First-principles data

At the r2SCAN+rVV10 level, the reaction P-O + H2O → P-OH + H-O of one molecule with one P-O bond in PSG with a cation fraction P/(P + Si) of 1/9 (model Si32P4O74) (at one 1.56 Å bond picked for a low transition state, with the attacked P bonded to 4 O, and the leaving O to 1 P and 1 Si at an angle of 153° to the bond, at the transition state) (remark: the glass is a bond-switching model; other bonds change too; the highest of 2 saddles; the H passes by way of another atom; a higher saddle may lie on the way) shows a distance from the attacked P to the leaving O of 2.33 Å, a distance from the attacked P to the molecule's O of 1.55 Å, a distance from the molecule's O to the transferred H of 3.17 Å and a distance from the leaving O to the transferred H of 1.68 Å.
According to r2SCAN+rVV10, the reaction P-O + H2 → P-H + H-O of one molecule with one P-O bond in amorphous Si28B6P4O75 (BPSG, 3 B : 2 P : 14 Si) (at one 1.58 Å bond picked for a low transition state, with the attacked P bonded to 4 O, and the leaving O to 1 P and 1 Si at an angle of 122° to the bond, in the product) (remark: the glass is a bond-switching model) has a distance from the attacked P to the leaving O of 3.03 Å, a distance from the attacked P to the molecule's attacking H of 1.39 Å, a distance from the molecule's attacking H to the transferred H of 2.37 Å and a distance from the leaving O to the transferred H of 0.99 Å.